Calculated properties

[DFT (r2SCAN)] MgZnO₂ [#26], interstitial Ni atom, atomically ordered alloy: Ni–O nearest-neighbour bond length for charge +2 = 2.06 Å, Ni–O nearest-neighbour bond length for charge +1 = 1.81 Å
[DFT (r2SCAN)] ordered inverse spinel zinc orthostannate [#91], interstitial Ni atom (remark: this charge state isn't settled): Ni–O nearest-neighbour bond length for charge +3 = 1.92 Å, Ni–O nearest-neighbour bond length for charge +2 = 2.05 Å, Ni–O nearest-neighbour bond length for charge +1 = 1.86 Å